[r2SCAN+U] Sr2FeRhO6 (R-3): electrons per atom (filled shells, Fe 3d) = 5.7, band centre from the Fermi level (filled shells, Fe 3d) = -5.98 eV, electrons per atom (filled shells, Rh 4d) = 6.7, band centre from the Fermi level (filled shells, Rh 4d) = -4.40 eV, electrons per atom (filled shells, O 2p) = 5.1, band centre from the Fermi level (filled shells, O 2p) = -3.00 eV
[r2SCAN+rVV10] MnPS4 (P-1): electrons per atom (filled shells, Mn 3d) = 5.3, band centre from the valence band top (filled shells, Mn 3d) = -3.03 eV, electrons per atom (filled shells, P 3p) = 2.8, electrons per atom (filled shells, S 3p) = 4.5, band centre from the valence band top (filled shells, S 3p) = -2.99 eV
[r2SCAN+U] Sr6MgW4O18 (P1): electrons per atom (filled shells, W 5d) = 3.1, band centre from the valence band top (filled shells, W 5d) = -5.89 eV, electrons per atom (filled shells, O 2p) = 5.1, band centre from the valence band top (filled shells, O 2p) = -4.31 eV
[r2SCAN+rVV10] Sr3Au2As4 (C2/m): electrons per atom (filled shells, Au 5d) = 9.7, band centre from the Fermi level (filled shells, Au 5d) = -5.00 eV, electrons per atom (filled shells, As 4s) = 1.8, band centre from the Fermi level (filled shells, As 4s) = -10.83 eV, electrons per atom (filled shells, As 4p) = 4.2, band centre from the Fermi level (filled shells, As 4p) = -2.89 eV
[r2SCAN+rVV10] AgGa5Te8 (C2): electrons per atom (filled shells, Ag 4d) = 9.9, band centre from the valence band top (filled shells, Ag 4d) = -3.90 eV, electrons per atom (filled shells, Ga 4s) = 1.2, band centre from the valence band top (filled shells, Ga 4s) = -7.28 eV, electrons per atom (filled shells, Ga 4p) = 1.9, electrons per atom (filled shells, Te 5s) = 1.7
[r2SCAN+rVV10] C19H11BrN2O3 (P-1): electrons per atom (filled shells, N 2p) = 3.8, band centre from the valence band top (filled shells, N 2p) = -4.55 eV, electrons per atom (filled shells, Br 4p) = 5.1, band centre from the valence band top (filled shells, Br 4p) = -2.63 eV
[r2SCAN+rVV10] C8H7N3 (P21/c): electrons per atom (filled shells, C 2p) = 2.7, band centre from the valence band top (filled shells, C 2p) = -4.92 eV, electrons per atom (filled shells, H 1s) = 0.6, band centre from the valence band top (filled shells, H 1s) = -6.41 eV, electrons per atom (filled shells, N 2p) = 4.0, band centre from the valence band top (filled shells, N 2p) = -3.87 eV
[r2SCAN meta-GGA] Cs3KAs2O5 (Cm): electrons per atom (filled shells, Cs 5p) = 5.9, band centre from the valence band top (filled shells, Cs 5p) = -7.83 eV, electrons per atom (filled shells, K 3p) = 6.0, band centre from the valence band top (filled shells, K 3p) = -13.48 eV, electrons per atom (filled shells, As 4s) = 1.2, band centre from the valence band top (filled shells, As 4s) = -7.27 eV